{"compound": "monoclinic As₂Be₄PRb", "space_group": "C2/m", "method": "PET-MAD-S 1.6 (machine-learned potential)", "enthalpy of mixing ΔH_mix from the R3̄m end members RbBe₄P₃ and RbBe₄As₃ [meV per atom]": 0.619}